Simulation summary

Q: What does ωB97M-V//r2SCAN+rVV10 give for adsorbed H₂ on Si(111):Cl with every surface Si site bearing one Cl (undissociated, 0.87 molecules/nm²) (remark: not checked against measurements)?
A: The adsorption energy (negative if bound) is -0.05 eV.

Q: What does RPBE give for diffusion of the Si vacancy along the (103)[010] symmetric tilt grain boundary in C11b MoSi2 (remark: not checked against measurements)?
A: The migration barrier in the easiest direction minus the bulk's, plus the segregation energy is -0.91 eV.

Q: What does r2SCAN ΔSCF give for an In atom (with a share of the trapped electrons; neighbours O at 2.14, 2.15 and 2.20 Å; nearest metal Ga at 2.77 Å; 1.7 Å from the defect) at an O vacancy holding one H (charge -1; as H on metal; the missing O was bonded to 2 In and 1 Ga; nearest metals Ga at 1.6 Å, In at 1.7 Å, In at 2.4 Å, Zn at 3.3 Å and Zn at 3.7 Å) in amorphous In-Ga-Zn oxide (In:Ga:Zn = 5:1:6) (remark: not checked against measurements; a learned potential made the glass; it may ionize in a larger cell; metals trap two of the electrons, and in HSE06 such forms are almost never as stable as charge +1; without the cell's charged background, about 0.2 eV higher per unit of positive charge)?
A: The ΔBE(In 3d) relative to the In mean in the defect-free film is -0.39 eV.

Q: What does r²SCAN give for a Ga atom (bonded to 4 O; 3.74 Å from the defect) at an O vacancy holding two H (charge 0; as two H on metals; the missing O was bonded to 2 In, 1 Ga and 1 Zn; nearest metals In at 2.0 Å, In at 2.2 Å, Ga at 2.3 Å, Zn at 2.8 Å and Ga at 3.3 Å) in amorphous In-Ga-Zn-O (In:Ga:Zn = 3:1:2) (remark: such values missed their lab check; a learned potential made the glass; includes a lasting rearrangement of the glass)?
A: The ⁷¹Ga quadrupolar coupling constant C_Q is -10.0 MHz and the electric field gradient asymmetry parameter is 0.59.

Task: estimate the ωB97M-V//r2SCAN+rVV10 result for the etch step (*As)(*Cl)GaCl2 → the surface without it + GaCl3(g) (GaCl3 leaving; once the site has reacted with 3 Cl2) on bare (110) facet of In₀.₅Ga₀.₅As (cell area 1.46 nm²) (remark: not checked against measurements; no saddle was found; the alloy is an ordered stand-in).
Answer: activation energy Ea 1.17 eV

Q: What does DD-PBE0 on HSE06 geometries give for a nearest-neighbor Li_{Al}–S_{N} pair in aluminum nitride (charge +1, spin 1, about Cs symmetry, nucleus: N with 3 Al at 1.89 to 1.93 Å and 1 Li at 2.10 Å, with the most spin, mean of 2 alike)?
A: The isotropic part of the nitrogen-14 hyperfine tensor is 10.9 MHz, the axial part b of the ¹⁴N hyperfine interaction (A∥ = a_iso + 2b) is 17.7 MHz, the quadrupolar coupling constant CQ for nitrogen-14 is 5.44 MHz and the atomic spin population (Voronoi partitioning) is 0.753 electrons.

Task: estimate the transition-state theory with Eckart tunneling on PBE0-D3(BJ)//ωB97X-D3(BJ) result for the gas-phase ligand exchange Si(OCH3)4 + SiH3N(CH3)2 → Si(N(CH3)2)(OCH3)3 + SiH3OCH3 (remark: not checked against measurements).
Answer: decadic logarithm of the reaction rate constant in cm³ per molecule per second at 100 °C in the high-pressure limit -24.1, decadic logarithm of the reaction rate constant in cm³ per molecule per second at 200 °C in the high-pressure limit -22.6, decadic logarithm of the reaction rate constant in cm³ per molecule per second at 300 °C in the high-pressure limit -21.6 and decadic logarithm of the reaction rate constant in cm³ per molecule per second at 400 °C in the high-pressure limit -20.9

Task: estimate the transition-state theory on rev-vdW-DF2 with r2SCAN+rVV10's prefactor result for an individual Fe atom on an uncovered TiC(100) substrate (remark: the same calculation in r2SCAN+rVV10 missed its lab check on barriers).
Answer: per-path rate constant for hopping in the lowest-barrier direction at 25 °C 8.4e+07 s⁻¹, per-path rate constant for hopping in the lowest-barrier direction at 100 °C 7.7e+08 s⁻¹, per-path rate constant for hopping in the lowest-barrier direction at 250 °C 9.6e+09 s⁻¹ and per-path rate constant for hopping in the lowest-barrier direction at 400 °C 3.9e+10 s⁻¹

Task: estimate the r2SCAN ΔSCF result for the nearest metal to an H on metal at an O vacancy holding one H (charge +1) in amorphous In-Ga-Zn-O (In:Ga:Zn = 1:3:2) (remark: not checked against measurements; a learned potential made the glass; without the cell's charged background, about 0.2 eV higher per unit of positive charge).
Answer: Zn 2p XPS binding-energy shift from the element's average in the defect-free film (mean over 4 Zn-occupied sites) 0.36 eV, minimum Zn 2p core-level binding-energy shift over 4 Zn sites (relative to the Zn mean in the defect-free film) 0.19 eV and Zn 2p BE shift vs. the defect-free film's Zn mean (highest of 4 sites occupied by Zn) 0.58 eV

Task: estimate the PBE0-D3(BJ) result for the gas-phase reaction Fe(Me-amd)3 + H2O → Fe(OH)(Me-amd)2 + HMe-amd (Me-amd: N,N'-dimethylacetamidinato) (remark: not checked against measurements; a ground state's spin is unsure).
Answer: molar reaction entropy Δ_rS_m at 298 K and 1 bar 51 J/(mol K)

Q: What does r²SCAN give for Bi migration by the vacancy mechanism in NbC [Fm-3m] (on C's site, paired with a vacancy of C, rich limits set by the pure elements or spontaneous vacancies, ignoring other compounds) (remark: this method missed its lab check; diffusion in real samples may be far faster)?
A: The diffusion activation energy at the equilibrium vacancy concentration under Nb-rich conditions is 3.37 eV and the diffusion activation energy at the equilibrium vacancy concentration under C-rich conditions is 3.44 eV.

Q: What does RPBE//rev-vdW-DF2 give for Hf(CH3)(NH2)Cp2 adsorbed on Hf/N-terminated HfN(100) (remark: the same calculation in rev-vdW-DF2 missed its lab check)?
A: The ΔEf [Hf(s), CH₄(g), NH₃(g), H₂(g) reference] is 11.67 eV.

Task: estimate the r²SCAN result for Σ5 (310)[001] symmetric tilt grain boundary of Cu3Au-type Al₃Sc with substitutional Ni on Sc sites (0.95 at/nm² of solute).
Answer: shortest Ni–Al interatomic distance 2.30 Å, shortest Ni–Sc interatomic distance 2.63 Å and normal expansion relative to the clean grain boundary -0.02 Å

Q: What does r2SCAN+rVV10 give for Hf(NEtMe)4 adsorbed on fluorinated bixbyite In2O3(111), with 3.4 bridging F per nm² (undissociated, 0.56 molecules/nm²) (remark: a bond of the surface opens)?
A: The shortest N(adsorbate)-In(surface) bond length is 2.35 Å, the shortest Hf(adsorbate)-F(surface) bond length is 2.05 Å, the largest Hf-N bond length change upon adsorption is 0.216 Å, the largest C-N bond length change upon adsorption is 0.046 Å and the largest C-H bond length change upon adsorption is 0.012 Å.

Task: estimate the r2SCAN with HSE06 band edges result for a Fe_{Al} center in rhombohedral LAO (chemical potentials referenced to the elemental phases) (remark: not checked against measurements).
Answer: defect formation energy E^f for a mid-gap Fermi level 4.54 eV and favored charge state for the Fermi level at the gap center 0.00 e

Task: estimate the HSE result for a nearest-neighbor Zr_{La}–V_{La} pair in hexagonal lanthana [P-3m1] (lowest formation energy configuration for each q) (remark: an unsure charge correction; not checked against measurements).
Answer: ΔV_rel (q = -3, EF = EV) 6.9 Å^3 and relaxation volume for q = -3, EF at the CBM 4.4 Å^3

Q: What does HISS give for a Nᵢ center in gallium(III) arsenide (total magnetic moment 1 μB for q = 0 and 0 μB for q = -1) (remark: such values missed their lab check)?
A: The photoluminescence linewidth at 0 K for recombination of a conduction-band electron with the defect in charge state 0 is 0.08 eV and the emission FWHM at 0 K for hole capture in charge state -1 is 0.16 eV.

Q: What does one-shot HSE06 on r2SCAN+rVV10 orbitals and geometries give for a free-standing (001) film of 6 cation layers cut from monoclinic (P21/c) HfO2 (2×1 cell, bare, doped with 2 Sm for Hf and 1 O vacancy per 53 Å² cell, dopants in the outermost cation layer) (remark: not checked against measurements; includes a lasting rearrangement of the host)?
A: The Sm dopant solution energy vs. bixbyite Sm₂O₃ taken in and monoclinic HfO₂ expelled is -0.379 eV per Sm.

Task: estimate the r2SCAN+rVV10 result for GaN(10-10):NH₂,H (one NH₂ per top Ga, one H per top N) with 1.0 NH₂ nm⁻² → Br (cell area 0.99 nm²).
Answer: Q_Bader (mean) of added Br bound to 1 Ga -0.60 e and mean Br-Ga bond length for added Br bonded to 1 Ga 2.379 Å

Q: What does r²SCAN give for the recoil ejection of WH from the surface of (110) surface of tungsten, initially bare, with 1.2 hydrogen atoms added per square nanometer (kick along the outward normal to the group WH as a whole with ligands that it shared with its neighbours, which has 10 W-W and 2 H-W bonds to the surface and whose W lies 1.10 Å below the highest atom, 0.85 nm² cell at 0 K)?
A: The mean tungsten-tungsten bond length to the surface before the kick is 2.89 Å, the mean d_H-W to the surface prior to the kick is 1.99 Å, the intra-group W-H bond length in the unkicked structure is 2.04 Å, the summed Bader atomic charges of the moiety before the momentum kick is -0.38 e, the Bader charge on the kicked W atom before the kick is 0.06 e and the mean Bader charge ⟨q_W⟩ of its bonding partners before the recoil is 0.02 e.

Q: What does HSE give for a nearest-neighbor F_{O}–Sc_{Hf} pair in m-hafnia (charge +1, spin 1/2, on the O site with 3 Hf at a mean 2.08 Å, about C1 symmetry, nucleus: F with 2 Hf at 2.15 to 2.27 Å and 1 Sc at 2.19 Å, part of the defect, 2.78 Å from the atom with the most spin) (remark: in a test radical the isotropic part was over 25% off the all-electron value)?
A: The principal fluorine-19 hyperfine coupling closest to zero is -2.12 MHz, the intermediate-magnitude principal value of the ¹⁹F hyperfine tensor is -2.65 MHz, the largest-magnitude principal value of the ¹⁹F hyperfine tensor is 39.8 MHz and the AFC^core(¹⁹F) is -8.12 MHz.

Q: What does DLPNO-CCSD(T)/CBS//B3LYP-D4 plus ωB97M-V/SMD solvation give for the aqueous reaction H3PO4 + Ti(OH)3(NHTiF3) → TiF3(OP(O)(OH)2) + Ti(OH)3(NH2) (undissociated molecules at 1 mol/L in pure water, no explicit solvent) (remark: checked against only a few measurements)?
A: The ΔG_rxn at 25 °C is -92.8 kJ mol⁻¹.

Task: estimate the transition-state theory with Eckart tunneling on PW6B95-D3(BJ)//ωB97X-D3(BJ) result for the gas-phase protolysis Rh(EtCp)(CO)2 + PH3 → Rh(PH2)(CO)2 + EtCpH (EtCpH: 1-ethylcyclopentadiene) (remark: the same calculation in ωB97M-V missed its lab check on rates).
Answer: decadic logarithm of the reaction rate constant in cm³ per molecule per second at 100 °C in the high-pressure limit -27.5, decadic logarithm of the reaction rate constant in cm³ per molecule per second at 200 °C in the high-pressure limit -24.5, decadic logarithm of the reaction rate constant in cm³ per molecule per second at 300 °C in the high-pressure limit -22.7 and decadic logarithm of the reaction rate constant in cm³ per molecule per second at 400 °C in the high-pressure limit -21.3

Task: estimate the PBE0-D3(BJ)//ωB97X-D3(BJ) result for the gas-phase dissociative electron attachment e⁻ + P(NEtMe)2(OH) → P(NEtMe)2 + OH⁻ (remark: not checked against measurements).
Answer: thermochemical reaction threshold ΔE(0 K) 2.42 eV